Computed values

| Formula | Symmetry | System | Functional | Remark | Surface energy [J/m2] |
|---|---|---|---|---|---|
| ScMo3O7(OH) | P63mc, hexagonal | (10-12) surface | r²SCAN+U | may be polar | 1.5 |
| FeCoNi2 | P42/mmc, tetragonal | (111) surface | r²SCAN | - | 2.6 |